Computed values

## GaIn$_5$NAs$_5$ in Cm, at 2 GPa
PET-OMat-S (machine-learned potential) results
volume per atom: 25.1 Å^3/atom

## ZrAgNO in P4/mmm
DFT (PBEsol) results
density of states N(E) averaged over approximately E$_F$ ± 0.2 eV: 0.226 states/eV per atom
mean magnitude of the group velocity on the Fermi surface: 6.350 10⁵ m/s

## ZrO$_2$ in Pbca
DFT-LDA results
remark: doubtful: it includes the strain energy of another functional's geometry
enthalpy of formation: -3.79 eV per atom
measured: ZrO2 (phase not stated): formation enthalpy = -1097 kJ/mol (298 K)

## Cd$_2$BeSSe$_2$ in Cm
DFT (PBEsol) results
remark: doubtful
mean high-frequency relative permittivity: 6.844
n$_{avg}$ (long-wavelength limit, mean over directions): 2.616

## Zn$_2$CdTe$_3$ in P3m1
HSE06 hybrid DFT results
calculated energy gap: 1.68 eV

## Mg$_3$Hg$_2$S$_4$Se in I-4m2
PET-MAD-S 1.6 (machine-learned potential) results
Voigt–Reuss–Hill shear modulus: 16.78 GPa
Hill Young's modulus E$_H$: 45.66 GPa
elastic stiffness constant C$_{11}$: 83.33 GPa
elastic stiffness constant C$_{12}$: 33.41 GPa
elastic stiffness constant C$_{13}$: 48.24 GPa
elastic stiffness constant C$_{33}$: 63.62 GPa

## Mo$_3$Ta$_2$C$_2$N$_3$ in P3m1
DFT (PBEsol) results
enthalpy of formation: -0.69 eV per atom

## Pd$_2$Co in Immm, spins up-up-down-down
r2SCAN meta-GGA results
net magnetization: 0.00 μB per atom